optB86b-vdW on r2SCAN geometries run on orthorhombic MoN (Pnma, #62), Rh_N defect (remark: not checked against measurements; the perfect host can distort, which makes this less sure) finished: solution energy (against bulk Rh and N2) = 5.85 eV
B3LYP-D4/C-PCM with no outer waters run on [Ba(C2H4O7P2)(H2O)4]²⁻ in aqueous solution, distorted capped trigonal prismatic, singlet, ligand bound by 3 phosphoryl O, protonated at alcohol O; ligand, in any protonation state: 1-hydroxyethane-1,1-diphosphonate finished: highest harmonic wavenumber = 3846 cm-1
PBEsol on r2SCAN geometries run on cubic AuAl2 (Fm-3m, #225), copper diffusing by the vacancy mechanism, substituting for Al, as a complex with a vacant Al site (remark: not checked against measurements; an upper bound; activation energies built on it missed their lab check) finished: migration barrier (in all three dimensions) = 0.96 eV, top of the highest hop in which the guest moves (above the lowest guest-vacancy pair) = 0.63 eV
r2SCAN run on Mn substituting for Al at the Σ5 (210)[001] symmetric tilt grain boundary in NiAl with the CsCl structure, Al substitutional site, 3.5 Å off the boundary plane, 1 solute/0.73 nm² (remark: not checked against measurements) finished: segregation energy from a substitutional site in bulk NiAl (negative if bound) = 0.06 eV
HSE06-D3(BJ)//r2SCAN+rVV10 run on α-AlF3(01-12) at its fivefold-coordinated site, ligand transfer F* + BCl3 → Cl* + BFCl2, which hands Cl to a top Al atom (originally bonded to 5 F; already with 1 Cl in place of as many F), simulation cell with a 1.92 nm² cross-section parallel to the surface (remark: not checked against measurements; other bonds change too; the ligand ends on another atom) finished: reaction energy (from the separated reactants to the separated products) = -0.30 eV
r2SCAN run on an N dangling bond (backed by two Si) near the interface of Si3N4 on the polar faces of GaN, 3.3 Å into the amorphous Si3N4 from interface 1, the Ga face, (0001), of GaN against Si3N4, total charge 0, reaction: N• + H2 → N-H + H (remark: one path at one site in one model; only H's modes are counted; not checked against measurements) finished: zero-point correction to the forward barrier (with hydrogen) = -0.112 eV, zero-point correction to the forward barrier (with deuterium) = -0.079 eV, zero-point correction to the reverse barrier (with hydrogen) = -0.087 eV, zero-point correction to the reverse barrier (with deuterium) = -0.061 eV, zero-point correction to the reaction energy (with hydrogen) = -0.026 eV, zero-point correction to the reaction energy (with deuterium) = -0.018 eV
optB86b-vdW on r2SCAN geometries run on orthorhombic TiSi (Pnma, #62), nickel diffusing by the vacancy mechanism, on the Si site, paired with a V_Si, axes b < c < a (remark: the same calculation in r2SCAN missed its lab check; an upper bound) finished: activation energy of diffusion at a fixed vacancy concentration = 2.57 eV
HSE06 run on baddeleyite-type HfO2, Nb_Hf–Va_O complex, charge +2, spin 1/2, on the O site with 3 Hf at a mean 2.08 Å, about C1 symmetry, nucleus: O with 3 Hf at 2.17 to 2.24 Å and 1 Nb at 2.18 Å, 2.18 Å from the atom with the most spin finished: isotropic ¹⁷O hyperfine coupling a = -6.80 MHz, axial ¹⁷O hyperfine coupling b (A∥ = a + 2b) = -2.31 MHz, quadrupole coupling eQVzz/h of ¹⁷O = 0.56 MHz, field-gradient asymmetry η = 0.75, net spin on the atom (in its Voronoi cell) = 0.018 electrons, net s spin on the atom (in its PAW sphere) = 0.001 electrons
rev-vdW-DF2//r2SCAN+rVV10 run on Ge(110) whose top-layer Ge atoms each carry one F, etch step (*Ge)GeF3 + H(g) → *Ge• + GeHF3(g) (H• breaking the last Ge-Ge back bond; once the site has reacted with 2 F2), simulation cell with a 1.36 nm² cross-section parallel to the surface (remark: r2SCAN+rVV10 missed its lab check on barriers; a barrierless path may exist; semilocal DFT tends to lower or remove radicals' barriers) finished: activation barrier (from the adsorbed state) = 0.21 eV, transition-state energy (relative to the separated reactants) = 0.16 eV
harmonic transition-state theory on RPBE//rev-vdW-DF2 run on the reaction CH3CH2OH* → CH3CH2O* + H* on Rh(111) precovered with 1.9 (MeCp) per nm², 1.57 nm² cell finished: log10 of the backward rate constant in s⁻¹ (300 °C, per site at unit coverages) = 9.7
B3LYP-D4/C-PCM run on 1st TS of Ge-O scission in SiGe wet etching (etchant HF, water solvent, cluster model GeH(SiH3)2-OH), 3 further explicit waters, etchant at 1 mol/L, associative path; at this point: Ge-F forms and 4 H transfers finished: Ge-O distance (bond to the leaving group) = 1.957 Å, magnitude of the imaginary frequency = 470 cm-1, Ge-F distance (forming bond) = 2.260 Å, angle between the forming bond and the bond to the leaving group = 170 degrees
r2SCAN ΔSCF run on InP, Cd_In–P_In complex, charge -1, atom: Cd with 4 P at 2.53 to 2.63 Å, part of the defect (remark: such values missed their lab check, which had only other elements; one k-point can split like atoms by about 0.3 eV) finished: core-level Cd 3d binding-energy shift (relative to Cd on In's site at charge -1) = 0.17 eV, initial-state part of the Cd 3d shift (relative to Cd on In's site at charge -1) = 0.17 eV, final-state (screening) part of the Cd 3d shift (relative to Cd on In's site at charge -1) = 0.00 eV
PBEsol on r2SCAN geometries run on Pd2Si (P-62m), dissolved Ti, rich limits set by the pure elements or spontaneous vacancies, ignoring other compounds (remark: not checked against measurements) finished: equilibrium activation energy of diffusion as an interstitial, from its most stable site (Pd-rich) = 4.31 eV, equilibrium activation energy of diffusion as an interstitial, from its most stable site (Si-rich) = 3.79 eV
r2SCAN+rVV10 run on ZnEt2 adsorbed on AlN(0001), with OH on three in four of the top Al atoms and H2O on the rest, coverage 1.00 per nm², intact (remark: not checked against measurements; the slab has an unscreened polarization field; the surface is metastable, as it has a lower form) finished: adsorption energy (negative if bound) = -0.81 eV
LAK on r2SCAN geometries run on amorphous InGaO_x (In/Ga = 1/2), O atom (bonded to 3 In and 1 Ga; 2.65 Å from the defect) at interstitial H (charge -1; as H on metal; nearest metals In at 1.8 Å, Ga at 2.3 Å, Ga at 2.5 Å, In at 3.0 Å and In at 3.1 Å) (remark: such values missed their lab check; a learned potential made the glass; usually not the lowest form at this charge; the sign means little, as η is near 1) finished: quadrupole coupling C_Q of ¹⁷O = -2.39 MHz
HSE06 run on Cl on O's site in amorphous Ga-Zn oxide (Ga:Zn = 1:2), at an O site originally bonded to Ga at 1.85 Å, Zn at 2.01 Å, Zn at 2.01 Å, Zn at 2.10 Å, Fermi level at the conduction band minimum, against ½Cl2 and ½O2 (remark: a learned potential made the glass; not checked against measurements; one site in one model; may include the glass's own relaxation; the ion has left its site, so it's more like an interstitial near a neutral vacancy) finished: formation energy (charge -1) = 2.10 eV
r2SCAN+rVV10 run on Si32C16O48H32 model of organosilicate glass (SiCOH) in which one bridge in four is CH2, reaction Si-C + HBr → Si-Br + H-C of one molecule with one Si-C bond, one site picked for a low-lying TS, d(Si–C) = 1.87 Å, attacked Si bound to 2 O + 2 C, leaving C to 2 H + 2 Si, ∠Si–C–X = 109°, 110°, 111° (remark: not checked against measurements; the glass is a bond-switching model) finished: energy of the molecule beside the bond before it reacts (relative to the free gas and the empty glass) = -0.51 eV
PBEsol on HSE06 geometries run on zircon-type HfSiO4, F_O–Y_Hf complex, charge +1, spin 1/2, about Cs symmetry, nucleus: Si with 4 O at 1.60 to 1.69 Å, 1.69 Å from the atom with the most spin (remark: the isotropic part lacks core polarization) finished: isotropic ²⁹Si hyperfine coupling a = 15.8 MHz, axial ²⁹Si hyperfine coupling b (A∥ = a + 2b) = 0.34 MHz
RPBE//rev-vdW-DF2 run on Ti(HCl)CpNCl2 adsorbed on N/Ti-terminated TiN(100) (remark: the same calculation in rev-vdW-DF2 missed its lab check; some starts fell apart, so it may be short-lived) finished: formation energy (against Ti(s), CH4(g), HCl(g), NH3(g) and H2(g)) = 3.33 eV
ωB97X-D3(BJ) run on the gas-phase ligand exchange MoO2Br2 + In(CH3)3 → MoO2(CH3)Br + In(CH3)2Br finished: Mo-C distance (new bond in the first product) = 2.09 Å, Mo-C Mayer bond order (new bond in the first product) = 1.07, Hirshfeld charge on the Mo in the first product = 0.86 e, In-Br distance (new bond in the second product) = 2.49 Å, In-Br Mayer bond order (new bond in the second product) = 0.93, Hirshfeld charge on the In in the second product = 0.59 e
TASK run on near-interface P_Si–H complex in SiO2/Si(001) model 3, 7.7 angstroms inside the silicon from interface 1 (remark: one site in one model; one charge is only metastable; the passivant doesn't stay bonded at the defect; the same calculation in HSE06 missed its lab check) finished: transition level above valence band of Si (+1/0) = -0.02 eV
HSE06 on r2SCAN+rVV10 geometries run on a free-standing (010) film of 6 cation layers cut from polar orthorhombic (Pca21) ZrO2, polar axis c, with 1 × (O replaced by NH) on each face per 27 Å² cell (remark: not checked against measurements; the bare film is only metastable; sensitive to the arrangement of H) finished: change in ionisation energy from the bare film (from the bulk band edge, mean of both faces) = -0.85 eV
harmonic transition-state theory on RPBE//rev-vdW-DF2 run on reaction CH3OH* → CH3* + OH* on Ru(0001) precovered with 1.3 dmpd per nm², 1.59 nm² cell, dmpd: 2,4-dimethylpentadienyl (remark: a structure isn't fully relaxed) finished: log10 of the forward rate constant in s⁻¹ (200 °C) = 0.2, log10 of the forward rate constant in s⁻¹ (300 °C) = 2.8, log10 of the forward rate constant in s⁻¹ (400 °C) = 4.6, log10 of the backward rate constant in s⁻¹ (300 °C, per site at unit coverages) = -2.0, log10 of the reaction probability per collision from the gas (300 °C, if the layer doesn't block it) = -14.3
r2SCAN on r2SCAN+rVV10 geometries run on amorphous InGaZnO4, reaction In-O + HF → In-F + H-O of one molecule with one In-O bond, at one 2.15 Å bond picked as typical, with the attacked In bonded to 5 O, and the leaving O to 1 Ga, 1 Zn and 2 In at angles of 105°, 106° and 120° to the bond (remark: the same calculation in r2SCAN+rVV10 missed its lab check on reaction energies; a learned potential made the glass; other bonds change too; the search is unsure in glasses with a metal; the molecule falls apart with no barrier; the attacked bond doesn't fully break) finished: reaction energy (from the free gas and the empty glass, negative if favourable) = 0.27 eV
r2SCAN+rVV10 run on Na-doped KTaO3 perovskite (6 Na replacing K per 8 f.u.), one SQS realization, zero-stress geometry, s.g. P42mc (remark: not checked against measurements) finished: share of O in the valence band edge = 0.99, share of Ta in the conduction band edge = 0.96
harmonic transition-state theory on rev-vdW-DF2 run on cleavage of one Al–Cl bond in adsorbed Al(N(CH3)2)Cl2 to give adsorbed Al(N(CH3)2)Cl and Cl on Al-terminated Ni2Al3(10-11) (remark: this method missed its lab check on barriers) finished: log10 of the forward rate constant in s⁻¹ (200 °C) = 9.4, log10 of the forward rate constant in s⁻¹ (300 °C) = 10.1, log10 of the forward rate constant in s⁻¹ (400 °C) = 10.5, log10 of the backward rate constant in s⁻¹ (300 °C, per site at unit coverages) = 9.9, log10 of the reaction probability per collision from the gas (300 °C) = 0.0
ωB97M-V/C-PCM//B3LYP-D4 run on SiH2(SiH3)-H + HF2⁻ + NH4⁺ (aq), Si-H bond cleavage (Si cluster), with 3 extra water molecules treated explicitly, 1 mol L⁻¹ preassembled etchant, via an associative pathway (remark: this method missed its lab check) finished: Gibbs energy of the reactant complex relative to the separated reactants (25 °C) = 38.9 kJ/mol, Gibbs energy of the first transition state relative to the separated reactants (Si-F forms and H transfer, 25 °C) = 78.6 kJ/mol, Gibbs energy of the intermediate relative to the separated reactants (adduct, 25 °C) = 74.0 kJ/mol, Gibbs energy of the second transition state relative to the separated reactants (Si-H breaks and H transfer, 25 °C) = 77.6 kJ/mol, Gibbs energy of the product complex relative to the separated reactants (25 °C) = -52.7 kJ/mol
ωB97M(2) with measured sublimation enthalpies run on the reaction Co(iPr-amd)2(g) + 2 Al(CH3)3(g) → Co(s) + 2 Al(iPr-amd)(CH3)2(g) + 1/2 CH3CH2CH3(g) + 1/2 CH4(g), iPr-amd: N,N'-diisopropylacetamidinate (remark: the same calculation in ωB97M-V missed its lab check) finished: reaction enthalpy at 298 K = -4.45 eV
r2SCAN-D4/SMD//B3LYP-D4 run on aqueous cleavage of the Si-O bond of Si(CH3)2-O in the ring Si(CH3)2O(SiH2O)3 (a cluster model of a low-k organosilicate) by water, 3 additional explicit water molecules, pure water, direct pathway without an adduct (remark: this method missed its lab check; the change with temperature is unreliable) finished: log10 of the Eyring rate per bond in s⁻¹ (80 °C, in pure water) = -6.2, log10 of the Eyring rate per bond in s⁻¹ (160 °C, in pure water) = -4.5
r2SCAN+rVV10 run on a 2-atom Fe cluster on Mo(110), with half a layer of O in threefold hollows (2×1), lowest form found, including any reaction with the surface (remark: it reacts with the surface, and a lower structure may well be missing) finished: shortest Fe-Fe distance within the cluster = 2.56 Å, shortest distance to a surface O atom = 1.73 Å, net Bader charge on the cluster = 1.58 e, net Hirshfeld spin moment on the cluster = 0.2 μB, adhesion energy against the free cluster frozen in this shape (positive if bound) = 5.73 eV
r2SCAN+rVV10 run on otherwise H-covered Si(001)-2×1, band of the symmetric Ge-H stretch of GeH3 bonded to Si (one mode per cell) at the reacting site after the step Ge2H6(g) → GeH3* + GeH3* (at the two atoms of one dimer (bare Si and bare Ge)), 2.4 nm² cell (remark: the product may have lower forms) finished: harmonic wavenumber = 2117 cm-1, anharmonic wavenumber (Morse estimate) = 2039 cm-1, harmonic wavenumber with D in place of H = 1500 cm-1
DD-PBE0 on HSE06 geometries run on corundum (Al2O3), C_O–Ga_Al complex, charge 0, spin 1, about C1 symmetry, nucleus: O with 4 Al at 1.86 to 2.06 Å, 2.6 Å from the atom with the most spin finished: isotropic ¹⁷O hyperfine coupling a = -16.6 MHz, axial ¹⁷O hyperfine coupling b (A∥ = a + 2b) = -5.17 MHz, quadrupole coupling eQVzz/h of ¹⁷O = 2.51 MHz, net spin on the atom (in its Voronoi cell) = 0.060 electrons